Calculated properties

HSE predicts that Lu6CoRhNi4 in I4/mmm (remark: doubtful: the cells may be in different spin or electronic states, so their differences needn't come from the stated change) has a Lu₃RhNi₂–Lu₃CoNi₂ mixing energy (P4/mmm endmembers as reference) of -11.69 meV/atom.

HISS gives Pb₂Mn₂S₃Te in Pm (remark: not the ground state; doubtful) an effective mass of electrons of 0.50 m_e.

GGA-PBEsol gives MnFeAgAl₃ in I4/mmm a bulk modulus B of 140 GPa.

HSE predicts that LaScCu₂ in Fm-3m has a density of electronic states g(E) within roughly 0.2 eV on either side of the Fermi level of 0.556 states/eV per atom.

GGA-PBEsol gives SrN in C2/m a calculated energy band gap of 0.00 eV.

GGA-PBEsol gives Cs₂AuH₅ in I4mm (remark: doubtful) a static k value of 6.4.

HSE gives Rh5Ni in P4/mmm (at 4 GPa) a volume of 12.8 Å³/atom.

PBEsol+D3(BJ) predicts that CsRb₂As in Fm-3m has an E_form of -0.36 eV/atom.